DFT results

Crystal	Space group	Functional	Result
TiNi₅	Cmmm	r2SCAN meta-GGA	formation energy from the elements -0.26 eV per atom
Cs₄HSeCl	I4mm	r2SCAN+rVV10	electron band mass 0.45 mₑ